Within r2SCAN, the Lomer edge dislocation in AlSb (space group F-43m) (Burgers vector 1/2⟨110⟩, line along ⟨110⟩, glide plane (001), core structure: 5/7 ring, dipole array with cores 22 Å apart) (remark: not checked against measurements; the crystal between the cell's cores is strongly sheared) is found to have a line energy (core and elastic parts, mean of the Al and Sb cores) of 0.896 eV/Å, a prelogarithmic elastic factor of 0.443 eV/Å and an excess volume per unit length (mean of the Al and Sb cores) of 2.7 Å³/Å.
Within HSE06 on r2SCAN geometries, the Lomer dislocation in zinc telluride (ZnTe) (space group F-43m) (1/2⟨110⟩(001) slip system, line along ⟨110⟩, most stable core structure found, dipole array with a core–core distance of 21 Å) (remark: not checked against measurements; the crystal between the cell's cores is strongly sheared) is found to have a line energy (core and elastic parts, mean of the Te and Zn cores) of 0.873 eV/Å.